Computed values

Q: What does PBEsol on r2SCAN geometries give for an Ru atom occupying an Hf site in amorphous Hf<sub>41</sub>Si<sub>11</sub>N<sub>48</sub> (mean across local environments, one per site) (remark: not checked against measurements; a learned potential made the glass; some hops differ from the host atom's; some hops don't start from their lowest state; sites were chosen for an easy hop of the host's atom)?
A: The solute–vacancy binding energy for an adjacent Hf vacancy (positive = attraction) is -0.52 eV.